With PBEsol ΔSCF on r2SCAN+rVV10 geometries, we obtain for a Cl atom (bonded to Mo; one of 2 alike) of intact adsorbed MoOCl4 on hydroxylated monoclinic ZrO2(-111), with 4.5 bridging OH per nm² (coverage 0.75 per nm²) (remark: its lab check passed, but had no case like this; a bond of the surface opens) a core-level Cl 2p3/2 binding energy (from the vacuum level of the adsorbate-free surface, calibrated to one measured line) of 202.93 eV.

Calculations on an F atom (bonded to N; one of 3 alike) of intact adsorbed NF3 on (001)-oriented monoclinic HfO₂ after surface hydroxylation (7.6 × 10¹⁴ OH/cm² in bridging sites) (coverage 0.95 per nm²) with r2SCAN ΔSCF on r2SCAN+rVV10 geometries (remark: not checked against measurements; at best metastable, as a reacted form is lower) yield an initial-state part of the F 1s shift (relative to F bonded to N in gaseous NF3) of 0.62 eV.

With RPBE, we obtain for Rh (Fm3̄m, cubic) (in uniaxial strain normal to (110), lateral lattice held) (remark: past the first instability in r2SCAN) a true tensile stress (at 48% tensile strain) of 30.4 GPa, a true tensile stress (at 51% tensile strain) of 30.3 GPa, a true tensile stress (at 54% tensile strain) of 30.0 GPa and a true tensile stress (at 57% tensile strain) of 29.5 GPa.

Calculations on the Sc_Si-V_Si complex in 4H-SiC (on the hexagonal site of Si and the quasi-cubic site of Si, net spin 2 μB at charge -1 and 3 μB at charge -2, in a metastable form at charge -1) with HISS (remark: the same atoms are lower as another defect; may be a broken-symmetry spin state; the spin is unsure; the pair isn't bound at some charges) yield a mass-weighted displacement ΔQ between the charge states (-1/-2) of 0.62 amu^½ Å and a largest displacement of an atom between the charge states (-1/-2) of 0.05 Å.

With harmonic transition-state theory on optB88-vdW//rev-vdW-DF2, we obtain for the reaction cyclo[CCCH2CHCCHCH2CH]* → cyclo[CCCHCH2CHCCHCH]* + H* on Pt(111) (remark: the same calculation in rev-vdW-DF2 missed its lab check on barriers) a log10 of the forward rate constant in s⁻¹ (200 °C) of 3.5, a log10 of the forward rate constant in s⁻¹ (300 °C) of 5.3, a log10 of the forward rate constant in s⁻¹ (400 °C) of 6.5 and a log10 of the backward rate constant in s⁻¹ (300 °C, per site at unit coverages) of 5.4.

With PBE0-D3(BJ)/SMD//B3LYP-D4 with no outer waters, we obtain for aqueous-phase ligand substitution ([Ag(C₂H₈N₂)(H₂O)₂]⁺ + C₂H₈N₂ → [Ag(C₂H₈N₂)₂]⁺ + 2 H₂O) (ligand, in any protonation state: ethylenediamine) (remark: the same calculation in ωB97M-V/SMD missed its lab check; the method's mean absolute error on like measurements is 10.0 log units) a log10 of the binding constant at 25 °C of 7.5.

With PBEsol, we obtain for diffusion of interstitial sulfur in A-La₂O₃ (path: the lowest for long-range travel within one plane, charge +2) (remark: a rival form or path lies close; not checked against measurements) a migration volume (positive if pressure raises the barrier) of 9.8 Å³, a slope of the migration barrier with tensile biaxial strain in the (001) plane of 7 meV/%, a slope of the migration barrier with tensile strain under uniaxial stress along [100] (minimum over orientations) of -99 meV/% and a slope of the migration barrier with tensile strain under uniaxial stress along [100] (maximum over orientations) of 52 meV/%.

Calculations on an O vacancy near the interface of SiO₂ on the polar faces of GaN (2.5 Å into the amorphous SiO2 from interface 1, the Ga face, (0001), of GaN against SiO2) with r2SCAN (remark: one site in one model; a metastable level in HSE06; the defect moves or rebonds away from this site; the same calculation in HSE06 missed its lab check) yield a transition level above valence band of GaN (+2/+1) of 1.81 eV.